* bixbyite-phase In2O3(111) after hydroxylation, with 3.4 OH/nm² in bridging positions, surface In atom (bonded to 5 O, and to N of the adsorbate; 1.5 Å below the adsorbate-free surface's top heavy atom) beside the adsorbed product of the step O-H* + Ta(NMe2)5 → O-Ta(NMe2)4* + HNMe2, coverage = 0.56/nm2: r2SCAN ΔSCF on r2SCAN+rVV10 geometries (remark: its lab check passed, but had no case like this; its calibration, in a metal, may not carry over; the product may have lower forms) EB(In 3d5/2) (adsorbate-free surface E_vac = 0, calibrated to one experimental line) 448.38 eV
* amorphous InGaZnO4 with 6.9 OH per nm², In atom (in ClHInO; bonded to O and Cl, and to 3 O of the surface) of the adsorbed product of the step O-InCl2* + H2O → O-InCl(OH)* + HCl (earlier: InCl3 monomer binds at O-H and loses Cl as HCl), coverage 0.86 per nm²: PBEsol ΔSCF on r2SCAN+rVV10 geometries (remark: its lab check passed, but had no case like this; one small patch, and a learned potential made the glass; the surface is metastable, as it has a lower form; its calibration, in a metal, may not carry over; the product may have lower forms) EB(In 3d5/2) (adsorbate-free surface E_vac = 0, calibrated to one experimental line) 449.73 eV
* hydroxylated wurtzite ZnO(0001), with 5.6 bridging OH per nm², In atom (in CH3In; bonded to C, and to 3 O of the surface) of the adsorbed product of the step O-H* + O-InMe2* → (O)2InMe* + CH4 (earlier: InMe3 binds at O-H and loses Me as CH4), coverage 0.92 per nm²: r2SCAN ΔSCF on r2SCAN+rVV10 geometries (remark: its lab check passed, but had no case like this; the slab has an unscreened polarization field; the slab's own field lowers the top's lines by roughly 0.2 eV against the substrate's; its calibration, in a metal, may not carry over; the product may have lower forms) EB(In 3d5/2) (adsorbate-free surface E_vac = 0, calibrated to one experimental line) 447.65 eV